Calculated properties

amorphous SiO2 with 4.1 OH per nm², reaction O-H* + O-AlCl2* → (O)2AlCl* + HCl (later ligand exchange; following O-H* + AlCl3 → O-AlCl2* + HCl; the grafted Al is bonded to one O and one OH of the surface), 1.45 nm² cell by RPBE//r2SCAN+rVV10 (remark: not checked against measurements; one patch of a glass that a learned potential made) -> energy change of reaction to the separated products at the most favorable site identified 1.29 eV
molecular N2 at an interstitial site in a-In-Zn-O (In:Zn atomic ratio 1:3), charge state 0, molecular N2, neither N atom bonded to a metal by r²SCAN (remark: a learned potential made the glass) -> d(N–N) 1.099 angstrom, highest local vibrational mode frequency of the defect (harmonic, frozen host) 2331 cm^-1, mean q_Bader of that N -0.06 e
H/Si(001)-(2×1), reaction SiHCl(g) + H* → SiH2Cl* (insertion in a surface bond) at a surface Ge atom next to Si, 2.36 nm² slab cell by transition-state theory on rev-vdW-DF2//r2SCAN+rVV10 (remark: not checked against measurements; a lower path may exist) -> log10 of the surface reaction rate constant in s⁻¹, starting from the adsorbed state, at 1000 °C 11.6
gas-phase reaction In(OEt)3 + H2S → In(OEt)2(SH) + EtOH by transition-state theory on ωB97M(2)//PBE0-D3(BJ) (remark: not checked against measurements; the reactants first form a complex; the barrier from the reactants' complex may be much higher) -> log10 k_eff (s⁻¹) per molecule at 100 Pa co-reactant pressure and 200 °C 6.1, log10 k_eff (s⁻¹) per molecule at 100 Pa co-reactant pressure and 300 °C 5.3, log10 k_eff (s⁻¹) per molecule at 100 Pa co-reactant pressure and 400 °C 4.8
C at the asymmetric 61.9° grain boundary (1 -5 5)/(-7 -1 1) (Σ17) in bcc Mo, lowest-energy configuration found, 1.41 solute atoms/nm² by r²SCAN -> shortest C-Mo contact 2.08 angstrom, mean net atomic charge of the C solutes from Bader analysis -1.57 e, mean Voronoi volume V_Vor per C impurity atom 10.6 Å³
elementary step CH3C(CH2)CH2* → TMM* + H* on Cu(111) (TMM = trimethylenemethane), tmm: trimethylenemethane by RPBE//rev-vdW-DF2 -> forward activation barrier from the adsorbed reactant 1.25 eV
molybdenum atom replacing tungsten next to a missing selenium atom in a free-standing 2H-WSe2 monolayer by r2SCAN+rVV10 (remark: a lower bound, as the guest's own compounds aren't counted; not checked against measurements) -> E_form of the neutral defect, W-rich, Mo reference: bcc bulk 1.68 eV, E_form of the neutral defect, Se-rich, Mo reference: bcc bulk 0.87 eV
the reaction Rh(CH2CHCH2)(CH2CHCH)* → Rh(CH2CHCH2)* + CH2CHCH* on Al/Rh-terminated RhAl(110) by harmonic transition-state theory on rev-vdW-DF2 (remark: this method missed its lab check on barriers; no saddle, as the path falls straight to the products) -> log10 of the forward rate constant in s⁻¹ at 200 °C 1.5, log10 of the forward rate constant in s⁻¹ at 300 °C 3.5, log10 of the forward rate constant in s⁻¹ at 400 °C 5.0, 300 °C reverse rate constant per site at unit coverages, log10(k/s⁻¹) 12.5
a-InZnO (In:Zn = 2:1), O atom (neighbours In at 2.05 Å (which has 4 O), In at 2.07 Å (4 O), In at 2.14 Å (6 O); 2.45 Å from the defect) at an O vacancy holding one H (charge +1; as H on metal; the missing O was bonded to 2 In and 2 Zn; nearest metals In at 2.1 Å, Zn at 2.2 Å, Zn at 2.6 Å, In at 2.6 Å and Zn at 3.3 Å) by r²SCAN (remark: not checked against measurements; a learned potential made the glass; without the cell's charged background, about 0.2 eV higher per unit of positive charge; with the core hole its sign may differ) -> initial-state O 1s core-level binding energy shift relative to the O average in the defect-free film 0.36 eV, initial-state O 1s core-level binding energy shift relative to the same atom in the defect-free structure 0.47 eV
vacancy-compensated Si-doped rocksalt AlN (Si on 6.25% and vacancies on 2.08% of all cation sites), unstressed, disorder represented by a single Al44Si3N48 quasirandom cell by HSE06 on r2SCAN+rVV10 geometries (remark: this method missed its lab check) -> theoretical energy band gap (counting any defect levels) 5.49 eV
beta-Ga2O3 (C2/m), H_i-H_i associate, charge 0, Cs symmetry, atom: the other of the defect's two H, with 1 H as neighbours by r²SCAN (remark: the structure may be metastable in r2SCAN) -> maximum eigenvalue of the atom's 3×3 on-site Hessian block (all other atoms frozen) 37.0 eV/Å², on-site IFC (intermediate axis, other atoms fixed) 2.91 eV/Å², lowest eigenvalue of the single-atom Hessian (all other atoms frozen) 2.13 eV/Å², harmonic zero-point energy difference (H minus D) 73 meV
one W atom on free-standing pristine monolayer 1H-WSe2, at 2% biaxial tension, at its deepest site by r2SCAN+rVV10 (remark: a lower state that displaces an atom of the sheet isn't counted) -> distance from the sheet's mid-plane 0.00 angstrom, QB(W) 0.96 e, m_Hirshfeld(W) 0.00 μB, total magnetic moment 0 μB, closest W–Se distance 2.51 angstrom, shortest W–W interatomic distance 2.58 angstrom
isolated Ta adatom at the A-type step (square microfacet) of Ru(0001) by transition-state theory on RPBE with PBEsol's prefactor (remark: the same calculation in r2SCAN+rVV10 missed its lab check on barriers) -> step-edge diffusion hop rate per path along the lower side of the step at 25 °C 0.0020 s⁻¹, step-edge diffusion hop rate per path along the lower side of the step at 100 °C 2.2 s⁻¹, step-edge diffusion hop rate per path along the lower side of the step at 250 °C 6700 s⁻¹, step-edge diffusion hop rate per path along the lower side of the step at 400 °C 570000 s⁻¹
gas-phase reaction Mg(OtBu)2 + H2O → Mg(OH)(OtBu) + tBuOH by ωB97M-V//PBE0-D3(BJ) (remark: not checked against measurements; the saddle lies below the separated products; the reactants first form a complex; the barrier from the reactants' complex may be much higher) -> enthalpy of activation at 298 K (one step, relative to separated reactants) -81.2 kJ/mol, Gibbs free energy of activation at 298 K and 1 bar (one step, relative to separated reactants) -40 kJ/mol, Gibbs free energy of activation at 500 K and 1 bar (one step, relative to separated reactants) -10 kJ/mol, Gibbs free energy of activation at 700 K and 1 bar (one step, relative to separated reactants) 18 kJ/mol
rutile TiO2/ZrO2 (001) superlattice, 2 and 1 cation planes in turn, stress-free, space group Cmcm, the ideal rutile cell's axes a ≤ b, single domain at 0 K and fixed strain by LDA (remark: the same calculation in r2SCAN+rVV10 missed its lab check; the rutile cell can't hold a distortion that may lower it; undoped rutile TiO2 comes out much too soft) -> lowest principal static dielectric constant 101, principal static dielectric constant ε2 (ε1 ≤ ε2 ≤ ε3) 215, largest principal component of the total (electronic + ionic) static dielectric tensor 235
amorphous HfO2 surface with an OH density of 6.7 nm⁻², reaction [CHO2]* + HfCp(NMe2)3 → NMe2* + [CHO2]Hf(C5H5)(NMe2)2* (HfCp(NMe2)3 = (cyclopentadienyl)tris(dimethylamido)hafnium) at a full inhibitor layer of HCOOH (bound by HCOOH + OH* → CHO2* + H2O; 6.7 per nm²), less one molecule per cell,, lateral cell area: 1.19 nm² by ωB97M-V//r2SCAN+rVV10 (remark: not checked against measurements; one patch of a glass that a learned potential made) -> E(adsorbed products) − E(separated reactants) -1.40 eV
bare RuAl(110) surface, Cl atom (bonded to Al and 2 Ru of the surface; one of 2 alike) of reacted SnCl4 (split into Cl2Sn (on Ru) and 2 × Cl (on Al and Ru)), adsorbate coverage of 1.00 per nm² by r2SCAN ΔSCF on r2SCAN+rVV10 geometries (remark: its lab check passed, but had no case like this; other products may be lower) -> Cl 2p3/2 BE (vs. EF, one-point calibration to experiment) 198.85 eV
hexagonal Ni3N, relaxed using the r2SCAN functional by r2SCAN + Boltzmann transport with a constant mean free path (remark: this method missed its lab check; so anisotropic that a polycrystal's value can lie far from the mean) -> ordinary RH at 295 K (H ∥ a, low-field limit, negative if electron-like) 2.41 ×10⁻¹⁰ m³/C, 295 K low-field ordinary Hall coefficient (B along c, electrons negative, holes positive) 4.81 ×10⁻¹⁰ m³/C, direction-averaged ordinary low-field Hall coefficient RH at 295 K (negative for electrons) 3.21 ×10⁻¹⁰ m³/C
gas-phase protolysis Cu(Me-amd) + N2H4 → Cu(NH2NH) + HMe-amd, HMe-amd: N,N'-dimethylacetamidine, Me-amd: N,N'-dimethylacetamidinate by transition-state theory with Eckart tunneling on PBE0-D3(BJ)//ωB97X-D3(BJ) (remark: the same calculation in ωB97M-V missed its lab check on rates; in ωB97M-V at 300 °C it's limited by the products' separation, so only an upper bound; overstated, as the saddle lies below the reactants; the pair may be trapped as a complex) -> log10 of the high-pressure-limit rate constant (cm³ molecule⁻¹ s⁻¹) at 100 °C -17.1, log10 of the high-pressure-limit rate constant (cm³ molecule⁻¹ s⁻¹) at 200 °C -15.2, log10 of the high-pressure-limit rate constant (cm³ molecule⁻¹ s⁻¹) at 300 °C -13.9, log10 of the high-pressure-limit rate constant (cm³ molecule⁻¹ s⁻¹) at 400 °C -13.0
Al(CH3)2Cl* + TaCl5* -> Al(CH3)2Cl2* + TaCl4* on Al-terminated Al3Ta (110) by optB88-vdW//rev-vdW-DF2 (remark: the same calculation in rev-vdW-DF2 missed its lab check; further bonds break past the saddle) -> energy barrier measured from the isolated adsorbed reactants 0.49 eV
ZnSe (F-43m), 1/2[1-10](110) slip by r²SCAN -> length of the slip vector, b 4.007 angstrom
Ge–Sn pair (neutral atoms, isolated), lowest state identified, spin-unrestricted SCF by scalar-relativistic r2SCAN -> ⟨S^2⟩ at 0.3 Å separation 0.00, ⟨S^2⟩ at 0.35 Å separation 2.00, ⟨S^2⟩ at 0.4 Å separation 1.00, ⟨S^2⟩ at 0.45 Å separation 2.01, ⟨S^2⟩ at 0.5 Å separation 2.01, ⟨S^2⟩ at 0.6 Å separation 0.55
CH3CHCHCH2(a) → CH2CHCHCH2(a) + H(a) on the Rh(111) facet by optB88-vdW//rev-vdW-DF2 (remark: not checked against measurements) -> energy of reaction with all species adsorbed separately -0.12 eV
gaseous CF3CF2CH3, name: 1,1,1,2,2-pentafluoropropane by ωB97M-V//ωB97X-D3(BJ) (remark: unsure, as CCSD(T) disagrees) -> vertical ionization potential 12.78 eV
gaseous Os(OH)⁻, quintet, anion of: hydroxoosmium by ωB97X-D3(BJ) -> Hirshfeld partial charge on osmium -0.63 e, q_Hirshfeld(OH) -0.37 e, Hirshfeld spin population on the Os atom 3.79, Hirshfeld spin on the coordinated OH group 0.21
CH3CHO on Ir(211) by rev-vdW-DF2 (remark: this method missed its lab check) -> adsorbate binding energy (negative = attractive) -1.67 eV, formation energy E_f with respect to gaseous CH4, H2O and H2 0.88 eV
Cu4Sc3Si4 (Immm), relaxed using the r2SCAN functional, a the shortest axis and c the longest by LAK + Boltzmann transport with a constant mean free path (remark: not checked against measurements) -> transverse Lorentz-force magnetoresistance Δρ/ρ (mean over three axes, B × MFP = 100 T nm) 1.1 %, transverse Lorentz-force magnetoresistance Δρ/ρ (mean over three axes, B × MFP = 1000 T nm) 31 %, longitudinal orbital MR ratio [ρ(B) − ρ(0)]/ρ(0) at Bℓ = 100 T nm, three-axis mean 0.37 %, longitudinal orbital MR ratio [ρ(B) − ρ(0)]/ρ(0) at Bℓ = 1000 T nm, three-axis mean 5.8 %
gas-phase dissociative electron attachment e⁻ + SbCl2(OMe) → SbCl2⁻ + OCH3 by ωB97M-V//ωB97X-D3(BJ) (remark: not checked against measurements; a ground state's spin is unsure) -> thermodynamic threshold energy at 0 K 1.17 eV
amorphous InGaZnO4 with a low mass density of 4.75 g cm⁻³, O atom (bonded to 1 In, 1 Ga and 1 Zn; 3.24 Å from the defect) at an O vacancy (charge 0; the missing O was bonded to 2 In and 1 Ga; nearest metals Ga at 1.4 Å, In at 1.7 Å, In at 2.3 Å, Ga at 3.3 Å and Zn at 3.8 Å) by r²SCAN (remark: not checked against measurements; a learned potential made the glass; with the core hole its sign may differ) -> initial-state O 1s core-level binding energy shift relative to the O average in the defect-free film 0.41 eV, initial-state O 1s core-level binding energy shift relative to the same atom in the defect-free structure 0.17 eV
single Ru adatom at an A step (with a square microfacet) of fcc Co(111) by r2SCAN+rVV10 (remark: this method missed its lab check on barriers) -> upper-terrace diffusion barrier (hopping) 0.035 eV, diffusion barrier for hopping along the lower step edge 0.231 eV, Ea for step descent by hopping (initial state at the upper step edge) 1.261 eV, ES barrier for descent by hopping, E_saddle(step) − E_saddle(terrace) 1.226 eV, step-descent barrier by exchange, from the upper step edge 0.443 eV, ESB for descent by exchange (descent transition state relative to terrace transition state) 0.407 eV
H-terminated Ge(110) (apart from the reaction site), band of the Ge-H stretch of GeH bonded to three Ge (2 modes per cell) at the reacting site before the step Si2H6(g) → Si2H5* + H* (at two bonded surface atoms (bare Ge and bare Ge)), lateral cell size 1.4 nm² by GGA-PBEsol (remark: not checked against measurements) -> integrated IR absorption intensity per cell, polarised along the surface normal 29 km/mol
Pd_2 adsorbed on a 2D h-BN monolayer, lowest-energy structure found, unreacted with the surface by r2SCAN+rVV10 (remark: this method missed its lab check; this method wrongly makes the bulk metal magnetic) -> energy per atom relative to the bulk metal 2.88 eV